Q: What does HSE06 give for FeCo2Si [Fm-3m] (+0.75% biaxial strain parallel to (001)) (remark: without LO-TO splitting)?
A: The top zone-centre optical mode is 320 cm⁻¹.